Computed values

With LDA+U, we obtain for AgCuAl2O4 (P-6m2) (-3.6% biaxial strain in the (0001) plane) (remark: without LO-TO splitting) a highest optical phonon frequency at Γ of 880 cm-1.
Calculations on spinel cadmium gallate (Fd-3m) with DFT (PBEsol) (remark: without LO-TO splitting) yield a highest optical phonon frequency at Γ of 692 cm-1.
With MACE-MPA-0+D3(BJ) (machine-learned potential), we obtain for Hg6BeS2Se5 (R3m) (remark: without LO-TO splitting) a highest optical phonon frequency at Γ of 518 cm-1.
Calculations on In5Al2As5P2 (R3m) with r2SCAN meta-GGA (remark: without LO-TO splitting) yield a highest optical phonon frequency at Γ of 385 cm-1.
With DFT (PBEsol), we obtain for CaMg2Sb2 (P-3m1) (at 8 GPa) (remark: without LO-TO splitting) a highest optical phonon frequency at Γ of 285 cm-1.
Calculations on TiTa4Mo (C2/m) (+0.75% uniaxial strain along [100]) with DFT (PBEsol) (remark: without LO-TO splitting) yield a highest optical phonon frequency at Γ of 240 cm-1.
With DFT (PBEsol), we obtain for the Mg-Pt-Ag compound Mg2PtAg (P4/mmm) (remark: without LO-TO splitting) a highest optical phonon frequency at Γ of 288 cm-1.
Calculations on ordered InAs0.4Sb0.6 (Imm2) with r2SCAN meta-GGA (remark: without LO-TO splitting) yield a highest optical phonon frequency at Γ of 210 cm-1.